Calculated properties

formula & method & remark & reaction energy (each species adsorbed separately) [eV] \\
\hline
elementary step CH3C(CH2)NH2* → CH3C(CH2)NH* + H* at the Ni/Si-terminated (111) surface of NiSi & r2SCAN+rVV10//rev-vdW-DF2 & not checked against measurements & -0.40 \\